First-principles data

TaCl5 + Si2H6 → Ta(SiH3)Cl4 + SiH3Cl (silylation, gas phase) by PW6B95-D3(BJ)//ωB97X-D3(BJ) (remark: not checked against measurements) -> reaction enthalpy ΔH_r (298 K) 31.9 kJ mol⁻¹
CoH(PF3)2* dissociation to CoH(PF3)* + PF3* on CoSi2(111)-Si by optB88-vdW//rev-vdW-DF2 (remark: the same calculation in rev-vdW-DF2 missed its lab check) -> activation energy (E_a) relative to the adsorbed reactant state 0.65 eV
pristine NiAl (110) facet, F atom (bonded to 2 Al of the surface; one of 2 alike) of reacted F2 (split into 2 × F (on Al)), 1.08 nm⁻² coverage by r2SCAN ΔSCF on r2SCAN+rVV10 geometries (remark: its lab check passed, but had no case like this; other products may be lower) -> Fermi-referenced F 1s XPS binding energy calibrated to a single measured peak 684.95 eV
MgPd5P [P4/mmm] by r2SCAN + Boltzmann transport (remark: this method missed its lab check) -> a-axis electron mean free path at 295 K, ρλ/ρ_ph 17.2 nm, electron mean free path in the c direction at 295 K, as the ρλ product over the electron-phonon resistivity 16.1 nm, λ_e along a (current-weighted, T = 295 K) 19.0 nm, current-weighted electron mean free path along the c axis at 295 K 17.2 nm
wurtzite gallium mononitride, gallium-vacancy-assisted migration of gallium-site iron, path: the lowest for long-range travel within one plane, charge -3 by HSE06 (remark: a rival form or path lies close; the supercell may bias an open shell's anisotropy; not checked against measurements) -> biaxial strain sensitivity of the activation energy for migration, (001) plane, tension positive 108 meV/%, lower limit over orientations of the slope of hopping barrier versus tensile strain, uniaxial loading along [100] -10 meV/%, upper limit over orientations of the slope of hopping barrier versus tensile strain, uniaxial loading along [100] 131 meV/%
non-crystalline In–Ga–Zn oxide with [In]:[Ga]:[Zn] = 1:3:2, In atom (bonded to 5 O; 3.99 Å from the defect) (the lower in coupling of 2 such) at an O vacancy (charge +2; the missing O was bonded to 2 In, 1 Ga and 1 Zn; nearest metals Ga at 2.1 Å, In at 2.3 Å, Zn at 2.5 Å, In at 2.7 Å and Ga at 3.6 Å) by r2SCAN (remark: such values missed their lab check, which had only other elements; a learned potential made the glass; includes a lasting rearrangement of the glass) -> QCC C_Q for In-115 -285 MHz, η_Q 0.09
wurtzite GaN alloyed with Li and Ti at 12.5% and 25% of the cation sites, respectively, fully relaxed Ga30Ti12Li6N48 supercell, one special quasi-random structure by HSE06 (remark: this method missed its lab check) -> calculated energy band gap (counting any defect levels) 2.4 eV
Sn-doped polar orthorhombic (Pca2_1) ZrO2 with Sn on 3.12% of the cation sites and uncompensated vacancies on 3.12% of the O sites, zero stress, single Zr31SnO62 SQS, single domain, axis 1 ∥ long axis, axis 3 ∥ P (fluorite reference) by HSE06 (remark: not checked against measurements) -> second-order elastic constant C11 320 GPa, second-order elastic constant C22 368 GPa, second-order elastic constant C33 360 GPa, second-order elastic constant C23 118 GPa, second-order elastic constant C13 90 GPa, second-order elastic constant C12 120 GPa
amorphous SiO2 with 4.1 OH per nm², reaction [C2H2N3]* + Ru(tmm)(CO)3 → [C2H2N3]Ru(tmm)(CO)2* + CO (Ru(tmm)(CO)3 = tricarbonyl(trimethylenemethane)ruthenium) at a full inhibitor layer of 1,2,4-triazole (bound by triazole + OH* → C2H2N3* + H2O; 3.4 per nm²), less one molecule per cell,, 1.45 nm² cell by rev-vdW-DF2//r2SCAN+rVV10 (remark: not checked against measurements; one patch of a glass that a learned potential made; the slab has a lower form) -> energy change of reaction from isolated reactants to adsorbed products 0.43 eV, reaction energy from the separated reactants to the separated products 0.62 eV
the gas-phase reaction Si(NMe2)4 + HF → SiF(NMe2)3 + HNMe2 by CCSD(T)//PBE0-D3(BJ) (remark: not checked against measurements; the barrier from the reactants' complex may be much higher) -> ΔH‡ (298 K), one step, relative to separated reactants 35.8 kJ mol⁻¹
SiH4 adsorbed on bare Pt(111), coverage 0.94 per nm², reacted: split into SiH (on Pt) and 3 × H (on Pt), 3 Si-H bonds opened by RPBE -> minimum Si-Pt distance between adsorbate Si and surface Pt 2.29 Å
Si-doped monoclinic HfO2 (P21/c) with 6.25% of cation sites substituted, epitaxial constraint: polar phase (111), biaxial strain -1%, orientation of lowest energy for this phase, 1 SQS, Hf30Si2O64 by r2SCAN (remark: not checked against measurements; the monoclinic phase is strongly distorted) -> ε_r^S (static, mean) 22.3, static out-of-plane κ at fixed strain, long axis ≈55° and twofold axis ≈55° from the film normal, normal within its acute angle 19.7, ⟨ε_∞⟩ 4.47, minimum principal value of the static relative permittivity tensor at fixed strain 15.4, intermediate principal static dielectric constant at constant strain 21.9, ε_max^S (static, largest principal value) 29.5
the gas-phase reaction SnCpCl3 → SnCpCl2 + Cl by ωB97M(2)//PBE0-D3(BJ) -> bond dissociation enthalpy (BDE) at 298 K 359.8 kJ mol⁻¹
MoOCl4* dissociation to MoCl4* + O* over the hexagonal MoSi2(10-11) surface with Si termination by harmonic transition-state theory on RPBE//rev-vdW-DF2 (remark: the surface itself rearranges; it probably has a faster way to split; only an estimate, as no saddle converged; further bonds break past the saddle) -> log10 of the reverse rate constant in s⁻¹ at 300 °C, per site at unit coverages 6.7
pristine TiN (100) facet, C atom (in C3H5O2; bonded to 3 H and C) of reacted EtCOOH (split into C3H5O2 (on Ti) and H (on Ti)), 0.86 nm⁻² coverage by r2SCAN ΔSCF on r2SCAN+rVV10 geometries (remark: not checked against measurements; other products may be lower) -> initial-state part of the C 1s shift (relative to C bonded to 3 H and C in gaseous EtCOOH, after adding the adsorbate-free surface's work function) -0.83 eV
N on O's site in amorphous InGaZnO4 of low density (5.24 g/cm³), charge 0, with N bonded to Ga at 1.89 Å, Ga at 1.91 Å, Zn at 1.96 Å by r2SCAN (remark: a learned potential made the glass) -> Bader charge of that N -1.19 e